Simulation summary

Task: estimate the DFT-PBEsol result for ordered Mg0.75Zn0.25O (#12).
Answer: calculated bandgap 3.18 eV

Task: estimate the DFT-r2SCAN result for Zn2InBaGe (#44).
Answer: electron-phonon mass enhancement parameter λ 0.377 and electronic MFP λ_e (T = 300 K) 9.923 nm

Q: What does PBEsol+SOC give for ordered Sn0.25Ge0.75Se0.25Te0.75 (#160) (remark: doubtful: it includes the strain energy of another functional's geometry)?
A: The heat of formation is -0.17 eV/atom.

Q: What does PET-OMAD-S (machine-learned potential) give for Cu2LiSi (#225) (under an applied pressure of 5 GPa)?
A: The polycrystalline P-wave velocity is 5.813 km s⁻¹, the aggregate shear-wave velocity V_S is 3.064 km s⁻¹ and the Debye temperature from elastic constants is 458.8 K.

Task: estimate the DFT-HSE06 result for A15 V3Pt (Pm-3n) (+0.8% biaxial strain in the (001) plane).
Answer: lowest ω_opt(Γ) (< 0 if imaginary) 114.8 cm⁻¹

Q: What does DFT-HSE06 give for Al4Co3Ir (#123)?
A: The heat of formation is -0.63 eV/atom.

Task: estimate the DFT-PBEsol result for Nb4MoCN4 (#156) (remark: without LO-TO splitting).
Answer: highest optical phonon frequency at Γ 690 cm⁻¹

Q: What does SevenNet-0 (machine-learned potential) give for W4TiSc (#216) (keeping the ScTiFe4 lattice)?
A: The lowest ω_opt(Γ) (< 0 if imaginary) is -40.03 cm⁻¹.

Task: estimate the DFT-r2SCAN result for Al2AgLiS4 (#82) (remark: without LO-TO splitting).
Answer: highest optical phonon frequency at Γ 441 cm⁻¹

Task: estimate the DFT-PBEsol result for ZnPbO3 (R32) (remark: without LO-TO splitting).
Answer: highest optical phonon frequency at Γ 553 cm⁻¹

Q: What does CHGNet 0.3.0 (machine-learned potential) give for Hg5CdTe6 (#156) (-0.8% uniaxial strain parallel to [0001])?
A: The volume per atom is 36.8 Å³/atom.

Task: estimate the PET-OMAD-S+D3(BJ) (machine-learned potential) result for Ba3As2Sb (#189) (remark: without LO-TO splitting).
Answer: highest optical phonon frequency at Γ 198 cm⁻¹